{"formula": "ordered Sn0.125Si0.875", "sg": "P-43m, No. 215", "xc": "DFT (r2SCAN)", "shear modulus (Hill average) [GPa]": 59.51, "Young's modulus (Hill average) [GPa]": 145.2, "elastic constant C11 [GPa]": 147.4, "elastic constant C12 [GPa]": 55.79, "elastic constant C44 [GPa]": 70.88}
{"formula": "ScBSF4", "sg": "F-43m, No. 216", "xc": "SevenNet-0 (machine-learned potential)", "lowest optical phonon at the zone centre (negative if imaginary) [cm⁻¹]": -113.0}
{"formula": "FeB2N3", "sg": "R32, No. 155", "case": "ISPIN = 1", "xc": "DFT-PBEsol", "volume [Å³ per atom]": 8.8}
{"formula": "indium gallium selenide (InGaSe3)", "sg": "R32, No. 155", "xc": "DFT-PBE", "formation energy [eV per atom]": -0.43}